Formula  Space group  System  Method  Remark  Result
monoclinic HfO2  P21/c  Cd on Hf's site, net spin 1 μB at charge -1 and 0 μB at charge -2  HISS  one charge is never the lowest (negative U); such values missed their lab check  vertical photoluminescence energy for electron capture at charge -1 3.52 eV; E_abs for electron photoemission to the conduction band from q = -2 (vertical) 6.17 eV
RhSi  Pnma  Cu on Rh's site  r2SCAN  -  ΔV_rel, 192-site supercell -0.6 Å^3; d_min(defect–Si) 2.43 Å; Bader charge on the Cu point-defect atom 0.01 e
the second transition state in the aqueous cleavage of the Si-N bond of Si(NHSiH3)(OSiH3)(OH)-NHSiH3 (a cluster model of silicon oxynitride) by water (helped by H3PO4)  -  3 further explicit waters, etchant at 1 mol/L, associative path; at this point: H transfer  ωB97M-V/SMD//B3LYP-D4  -  Wiberg bond order between the central Si and the leaving N 0.37; charge of the central Si in Knizia's intrinsic atomic orbital scheme 1.80 e; partial charge on the leaving nitrogen from intrinsic atomic orbital analysis -0.93 e
decomposition of surface-bound CHNH₂ to surface-bound NH₂ and CH on silicon-terminated Mo₃Si(110)  -  -  harmonic transition-state theory on RPBE//rev-vdW-DF2  -  log10 of the forward rate constant in s⁻¹ at 200 °C 4.8; log10 of the forward rate constant in s⁻¹ at 300 °C 6.4; log10 of the forward rate constant in s⁻¹ at 400 °C 7.5; log10 k_b (s⁻¹ per site, unit coverages) at 300 °C 1.9